Computed values

pristine (110) face of RuAl, ordered monolayer of the thiol C11H22S (R-SH → RS* + ½ H2, R = undec-10-enyl) / r²SCAN+rVV10 on rev-vdW-DF2 geometries (remark: this kind of calculation missed its lab check; r2SCAN+rVV10's magnetism here may be an artefact) / packing density with the lowest energy per molecule (out of 3.19, 3.99 and 5.32): 3.99 molecules/nm²
clean rutile TiO2 (110) surface, ordered monolayer of the carboxylic acid C11H5F17O2 (R-COOH → RCOO* + H*, R = 1H,1H,2H,2H-perfluorodecyl, H* on a surface anion) / r²SCAN+rVV10 on rev-vdW-DF2 geometries (remark: this kind of calculation missed its lab check; sensitive to the slab's thickness; at one density or more, protons moved, so the layer isn't quite the equation's product) / packing density with the lowest energy per molecule (out of 2.09, 2.61 and 3.49): 2.09 molecules/nm²
bare Ni(111), ordered monolayer of the phosphonic acid C7H9O3P (R-PO(OH)2 → RPO3H* + ½ H2, R = benzyl) / BEEF-vdW on rev-vdW-DF2 geometries (remark: this kind of calculation missed its lab check) / packing density with the lowest energy per molecule (out of 3.21, 3.85 and 4.81): 3.21 molecules/nm²
clean rutile SnO2 (110) surface, ordered monolayer of the phosphonic acid C6H6F9O3P (R-PO(OH)2 → RPO3H* + H*, R = 1H,1H,2H,2H-perfluorohexyl, H* on a surface anion) / optB88-vdW on rev-vdW-DF2 geometries (remark: this kind of calculation missed its lab check; sensitive to the slab's thickness; at one density or more, a proton has passed between the heads, so the equation gives their average form; at one density or more, protons moved, so the layer isn't quite the equation's product) / packing density with the lowest energy per molecule (out of 1.86, 2.33 and 3.11): 1.86 molecules/nm²
bare MgO(100), ordered monolayer of the sulfonic acid C6H6O3S (R-SO3H → RSO3* + H*, R = phenyl, H* on a surface anion) / r²SCAN+rVV10 on rev-vdW-DF2 geometries (remark: this kind of calculation missed its lab check) / packing density with the lowest energy per molecule (out of 3.25, 3.79 and 4.55): 3.79 molecules/nm²
bare tetragonal SrTiO3(001), TiO2-ended, ordered monolayer of the thiol C4H10S (R-SH → RS* + H*, R = butyl, H* on a surface anion) / BEEF-vdW on rev-vdW-DF2 geometries (remark: this kind of calculation missed its lab check; at one density or more, protons moved, so the layer isn't quite the equation's product) / packing density with the lowest energy per molecule (out of 3.3 and 4.95): 3.30 molecules/nm²
clean ruthenium (0001) surface, ordered monolayer of the sulfonic acid C10H5F17O3S (R-SO3H → RSO3* + ½ H2, R = 1H,1H,2H,2H-perfluorodecyl) / optB88-vdW on rev-vdW-DF2 geometries (remark: this kind of calculation missed its lab check) / packing density with the lowest energy per molecule (out of 2.27, 2.65 and 3.17): 3.17 molecules/nm²
pristine (10-10) face of AlN, ordered monolayer of the phosphonic acid C11H25O4P (R-PO(OH)2 → RPO3H* + H*, R = 11-hydroxyundecyl, H* on a surface anion) / r²SCAN+rVV10 on rev-vdW-DF2 geometries (remark: this kind of calculation missed its lab check; at one density or more, protons moved, so the layer isn't quite the equation's product; at one density or more, the molecules pull a cation off the surface, and may etch it) / packing density with the lowest energy per molecule (out of 2.59, 3.24 and 4.32): 2.59 molecules/nm²
Al2O3(1-102) (α phase, clean surface), ordered monolayer of the phosphonic acid C6H7O3P (R-PO(OH)2 → RPO3H* + H*, R = phenyl, H* on a surface anion) / BEEF-vdW on rev-vdW-DF2 geometries (remark: this kind of calculation missed its lab check; at one density or more, protons moved, so the layer isn't quite the equation's product) / packing density with the lowest energy per molecule (out of 2.74 and 4.11): 2.74 molecules/nm²
clean (001) surface of monoclinic ZrO2, ordered monolayer of the thiol C18H38S (R-SH → RS* + H*, R = octadecyl, H* on a surface anion) / BEEF-vdW on rev-vdW-DF2 geometries (remark: this kind of calculation missed its lab check; at one density or more, includes a rearrangement of the surface) / packing density with the lowest energy per molecule (out of 2.48 and 3.73): 2.48 molecules/nm²
clean palladium (111) surface, ordered monolayer of the thiol C8H18S (R-SH → RS* + ½ H2, R = octyl) / optB88-vdW on rev-vdW-DF2 geometries (remark: this kind of calculation missed its lab check; r2SCAN+rVV10's magnetism here may be an artefact) / packing density with the lowest energy per molecule (out of 3.81, 4.36 and 5.09): 3.81 molecules/nm²
bare GaN(10-10), ordered monolayer of the phosphonic acid C6H7O3P (R-PO(OH)2 → RPO3H* + H*, R = phenyl, H* on a surface anion) / rev-vdW-DF2 (remark: this kind of calculation missed its lab check; at one density or more, protons moved, so the layer isn't quite the equation's product) / packing density with the lowest energy per molecule (out of 2.43, 3.04 and 4.06): 3.04 molecules/nm²